| crystal | space group | theory | m$_e$* along b [m_e] | m$_e$* at 3° from a [m_e] | electron effective mass at 3° from c* [m_e] |
|---|---|---|---|---|---|
| KSmSiSe4 | P21 | r2SCAN+rVV10 | 0.68 | 0.96 | 12 |